When a Zn atom (bonded to 4 O; 2.07 Å from the defect) at an O vacancy (charge +2; the missing O was bonded to 1 In, 1 Ga and 2 Zn; nearest metals Zn at 2.1 Å, Zn at 2.3 Å, In at 2.5 Å, Zn at 3.0 Å and Ga at 3.1 Å) in a-InGaZnO4 cooled at a rate of 3 × 10¹² K/s is calculated with r2SCAN (remark: not checked against measurements; a learned potential made the glass; includes a lasting rearrangement of the glass; without the cell's charged background, about 0.2 eV higher per unit of positive charge; with the core hole its sign may differ), the initial-state zinc 1s core-electron binding energy minus its mean value in the film without defects is 0.70 eV and the initial-state zinc 1s core-electron binding energy minus that of the same atom without the defect is 0.40 eV.